Computed values

formula; system; theory; remark; O K-edge XAS peak cross-section (1st of 2 peaks) [Mb]; σ_abs at O K-edge peak 2 of 2 [Mb]
InGaZnO4 with an amorphous structure; "O atom (neighbours Zn at 2.02 Å (which has 3 O), Zn at 2.03 Å (4 O), In at 2.16 Å (6 O), In at 2.17 Å (6 O); 2.52 Å from the defect) at an O vacancy (charge 0; the missing O was bonded to 1 Ga and 2 Zn; nearest metals Ga at 1.5 Å, Zn at 1.5 Å, Zn at 2.2 Å, Ga at 3.2 Å and Ga at 3.6 Å), 1 eV broadening, energy scale calibrated to ZnO's measured peak"; r²SCAN with a full core hole; "not checked against measurements; a learned potential made the glass"; 1.10; 0.74